Calculated properties

1. Mo(PF3)6(ads) on H-precovered Mo(110) with an H areal density of 4.6 × 10^14 cm⁻², 1.75 nm² of surface per periodic cell: optB88-vdW//rev-vdW-DF2 (remark: the same calculation in rev-vdW-DF2 missed its lab check on clean surfaces; a ligand is bound by another atom than usual; it binds differently on the clean surface) change in adsorption energy from the clean surface (positive if weaker) -0.26 eV
2. HI adsorbed on Rh(111) precovered with 9.9 CO per nm², 1.01 nm² cell: r2SCAN+rVV10//rev-vdW-DF2 (remark: the same calculation in rev-vdW-DF2 missed its lab check on clean surfaces; the layer rearranges into a higher form than its reference, and a lower one may exist; an adsorbed state may be short-lived; the slab's lower magnetic state isn't used) change in adsorption energy from the clean surface (positive if weaker) 0.14 eV